First-principles data

dielectric-dependent range-separated hybrid r2SCAN run on in-plane W_S + V_S pair in a suspended 2H-WS2 monolayer (remark: such values missed their lab check) finished: ε(0/1+) − Ev = 0.82 eV, Ec − ε(0/1+) = 2.10 eV, absolute (+1/0) transition level (vacuum level = 0) = -5.61 eV, ε(1-/0) − Ev = 2.11 eV, Ec − ε(1-/0) = 0.82 eV, absolute (0/-1) transition level (vacuum level = 0) = -4.32 eV
G₀W₀@r2SCAN + r2SCAN relaxation energies run on ZnInGaO4 [R3m], Ga-site Ag (Ag_{Ga}) (remark: less sure for a partly filled d or f shell; the host's gap may be too narrow; not converged with the cell's size; not checked against measurements) finished: ε(1-/0) − Ev = 2.06 eV
dielectric-dependent range-separated hybrid r2SCAN run on Hf vacancy (V_Hf) in an unsupported 1T-HfS2 monolayer (remark: one charge is never the lowest in HSE06 (negative U); such values missed their lab check) finished: ε(2-/1-) − Ev = 1.76 eV, Ec − ε(2-/1-) = 1.29 eV, absolute (-1/-2) transition level (vacuum level = 0) = -5.73 eV
r2SCAN with HSE06 band edges run on monoclinic ZrO2 [P21/c], Zr-site Mg (Mg_{Zr}) (remark: the host's gap may be too narrow; the carriers probably lie mostly on the host's atoms) finished: ε(2-/0) − Ev = 1.26 eV, Ec − ε(2-/0) = 3.95 eV
r2SCAN with HSE06 band edges run on BN [F-43m], interstitial Ru atom (Ru_{i}) (remark: a lower state may be missing; not converged with the cell's size; less sure for a partly filled d or f shell; the host's gap may be too narrow) finished: ε(1-/0) − Ev = 4.92 eV, Ec − ε(1-/0) = 0.87 eV, ε(2-/1-) − Ev = 5.42 eV, Ec − ε(2-/1-) = 0.37 eV
HISS run on diamond cubic Si [Fd-3m], interstitial Cd, net spin 1 μB at charge +1 and 0 μB at charge 0, in a metastable form at charge +1 (remark: one charge is never the lowest (negative U); this method missed its lab check) finished: ε(0/1+) − Ev = 0.28 eV, Ec − ε(0/1+) = 1.14 eV
HSE run on sapphire (Al2O3), Al-site Ga (Ga_{Al}), ground-state structure at each charge state q (remark: not checked against measurements) finished: ε(0/1+) − Ev = 0.16 eV, pressure coefficient of the (+1/0) transition level relative to the valence band maximum = -10 meV/GPa, linear pressure coefficient of E_CBM − ε(+1/0) = 61 meV/GPa
r²SCAN run on ferroelectric orthorhombic HfO2, Hf-site vacancy (V_{Hf}), total magnetic moment 0 μB for q = -2 and 1 μB for q = -3, metastable configuration at q = -2 (remark: one charge is never the lowest (negative U); this method missed its lab check) finished: ε(3-/2-) − Ev = 0.65 eV, Ec − ε(3-/2-) = 4.28 eV
DD-r2SCAN run on ordered Hf0.5Zr0.5O2 [Pc], vacancy-H pair (V_{Zr}–H_{i}), ordered alloy, lowest-energy configuration for each charge state (remark: not checked against measurements) finished: ε(3-/1-) − Ev = 1.97 eV, pressure coefficient of the (-1/-3) transition level relative to the valence band maximum = 7 meV/GPa, linear pressure coefficient of E_CBM − ε(-1/-3) = 7 meV/GPa
HISS run on 4H-SiC [P63mc], Re on Si's site, on the quasi-cubic site of Si, net spin 2 μB at charge +1 and 1 μB at charge 0 (remark: this method missed its lab check) finished: ε(0/1+) − Ev = 2.24 eV, Ec − ε(0/1+) = 1.44 eV
dielectric-dependent range-separated hybrid r2SCAN run on Si on an inner site of N in free-standing monolayer WSi2N4 (remark: the same atoms are lower as another defect; such values missed their lab check) finished: ε(1-/0) − Ev = 0.96 eV, Ec − ε(1-/0) = 2.30 eV, absolute (0/-1) transition level (vacuum level = 0) = -4.83 eV
DD-r2SCAN run on alpha-quartz SiO2 [P3221], C-O pair (C_{Si}–O_{i}), ground-state structure at each charge state q (remark: not checked against measurements) finished: ε(0/1+) − Ev = 3.47 eV, pressure coefficient of the (+1/0) transition level relative to the valence band maximum = 1 meV/GPa, linear pressure coefficient of E_CBM − ε(+1/0) = 128 meV/GPa
DD-r2SCAN run on beta-Si3N4 [P63/m], Si-site Ge (Ge_{Si}), ground-state structure at each charge state q (remark: not checked against measurements) finished: ε(2-/0) − Ev = 5.38 eV, pressure coefficient of the (0/-2) transition level relative to the valence band maximum = 7 meV/GPa, linear pressure coefficient of E_CBM − ε(0/-2) = 7 meV/GPa
r2SCAN with HSE06 band edges + a hydrogenic model with r2SCAN's band mass run on C40 MoSi2, interstitial P atom (P_{i}) (remark: an unsure finite-size correction; a lower state may be missing; this method missed its lab check) finished: ε(1-/0) − Ev = 0.00 eV, Ec − ε(1-/0) = 0.54 eV
G₀W₀@r2SCAN + r2SCAN+rVV10 relaxation energies run on 2H-MoS2 [P63/mmc], Re on Mo's site (remark: spin-orbit coupling matters here, and is left out; less sure for a partly filled d or f shell; a charge may not be stable; a doubtful quasiparticle; not converged with the cell's size; not checked against measurements) finished: ε(1-/0) − Ev = 1.48 eV
DD-PBE0 on r2SCAN geometries run on interstitial metal atom, Co, in a-SiN:H with hydrogen concentration of 20 at.%, mean of per-cell minimum-energy sites (remark: not checked against measurements; the glass is a bond-switching model; the guest binds to a flaw of the glass in some cells; this method may prefer other sites; charge or spin leaves the guest in some cells; an electronic state is unsure) finished: ε(2+/3+) − Ev = 0.36 eV